PdSbF6 [Fm-3m] was studied in HSE06, where its calculated minimum direct band gap equals 0.08 eV. Within r2SCAN, CaRh2SiP [I4mm] is found to have a Rh 4d orbital occupancy per atom of 8.4, an occupied Rh 4d band center relative to the Fermi level of -3.52 eV, a Si 3p orbital occupancy per atom of 2.9, an occupied Si 3p band center relative to the Fermi level of -4.25 eV, a P 3p orbital occupancy per atom of 3.8 and an occupied P 3p band center relative to the Fermi level of -4.93 eV.